Task: estimate the DFT-HSE06 result for H at an interstitial site in amorphous In-Zn oxide (In:Zn = 1:2 at. ratio) (156-atom cell, configuration 7) (remark: a learned potential made the glass; the activation energy is too high, to judge by measurements; corrected for the glass's own relaxation).
Answer: long-range migration enthalpy E$_{m}$ from the ground-state site, q = +1 1.00 eV

Q: What does HISS give for interstitial H in amorphous In-Ga-Sn-Zn oxide (In:Ga:Sn:Zn = 2:1:1:2) (mean over samples) (remark: a learned potential made the glass; the activation energy is too high, to judge by measurements on In-Ga-Zn oxides)?
A: The long-range migration enthalpy E$_{m}$ from the ground-state site, q = +1 is 1.51 eV.